compound & case & method & remark & result \\
\hline
reaction H2* → 2 H* on Ru/Si-terminated CsCl-type RuSi(110) precovered with 8.2 Cl per nm² & in-plane cell area 0.97 nm² & harmonic transition-state theory on RPBE//rev-vdW-DF2 & the layer rearranges into a higher form than its reference, and a lower one may exist; the layer has a lower arrangement that the search missed; the surface itself rearranges; the search may have missed a lower arrangement of the layer & log10 of the forward rate constant in s⁻¹ (200 °C) 5.0; log10 of the forward rate constant in s⁻¹ (300 °C) 6.4; log10 of the forward rate constant in s⁻¹ (400 °C) 7.3 \\
single-layer PtSe$_{2}$ stacked on polar single-layer CuGaP$_{2}$Se$_{6}$ & PtSe$_{2}$ on the polar layer's Cu-free face, √3×√3 on 1×1 cells twisted by 30°, polar layer strained to fit with its dipole pointing away from the interface & HSE06 on r²SCAN+rVV10 geometries & not checked against measurements & valence band offset (PtSe2's edge minus the polar layer's) 0.442 eV; valence band edge of PtSe2 relative to the vacuum below the polar layer -5.622 eV; conduction band offset (PtSe2's edge minus the polar layer's) 0.597 eV; conduction band edge of PtSe2 relative to the vacuum below the polar layer -3.657 eV \\
reaction Co(iPr-dad)2* → Co(CH3CH(CH3)NCHCNCH(CH3)CH3)(iPr-dad)* + H* on Co/Si-terminated CoSi(100) precovered with 10.2 H per nm² & 1.56 nm² cell, iPr-dad: 1,4-diisopropyl-1,4-diazabutadiene & RPBE//rev-vdW-DF2 & any barrier to entering the layer is left out & energy of the transition state relative to the gas-phase reactant 2.64 eV \\
Ga$_{2}$O$_{3}$ with an amorphous structure & O atom (bonded to 3 Ga; 2.74 Å from the defect) at an O vacancy (charge +2; the missing O was bonded to 4 Ga; nearest metals Ga at 2.1 Å, Ga at 2.2 Å, Ga at 2.3 Å, Ga at 2.5 Å and Ga at 3.4 Å) & HSE06 on r²SCAN geometries & such values missed their lab check; a learned potential made the glass & quadrupole coupling C_Q of ¹⁷O 5.78 MHz \\
gas-phase dissociation Se(OH)(OtBu) → Se(OH) + OtBu & - & CCSD(T)//ωB97X-D3(BJ) & not checked against measurements & bond dissociation energy at 0 K 2.61 eV \\
amorphous SiO2 of ordinary density, built by bond switching & one HCl molecule, at one cell's lowest site, centred 3.19 Å from the nearest atom of the undisturbed glass, closest contact H to O 1.95 Å & PBE0-D3(BJ) on r²SCAN+rVV10 geometries & not checked against measurements; the glass is a bond-switching model & solution energy (from the free gas, negative if bound) -0.43 eV \\
amorphous solid Mo$_{45}$N$_{30}$O$_{25}$ & static configuration from a melt quench & PBEsol + Kubo-Greenwood & the same calculation in r2SCAN missed its lab check on glasses; the true value may be far higher, owing to localization; a learned potential made the glass & residual resistivity 322 μΩ cm \\
amorphous HfF4 & ligand transfer F* + B(CH3)3 → CH3* + BF(CH3)2, which hands CH3 to a top Hf atom (originally bonded to 6 F), 1.39 nm² cell & transition-state theory on RPBE//r²SCAN+rVV10 & r2SCAN+rVV10 missed its lab check on barriers; a lower path may exist; one site of one small amorphous model & log10 of the rate of crossing the barrier in s⁻¹ (from the gas at 1 Torr, per free site, 150 °C) -17.0; log10 of the rate of crossing the barrier in s⁻¹ (from the gas at 1 Torr, per free site, 250 °C) -13.9; log10 of the rate of crossing the barrier in s⁻¹ (from the gas at 1 Torr, per free site, 350 °C) -11.8 \\